Simulation summary

In-site vacancy near the interface of HfO2 atop In-terminated InAs(001), at a depth of 1.0 Å in InAs from interface 2 with HfO2, bottom InAs(001) face with cation termination, site with bonds to 2 As and 2 O by r²SCAN (remark: one site in one model; shallow levels aren't counted; the defect moves or rebonds away from this site) -> stable charge across the gap of InAs 3 e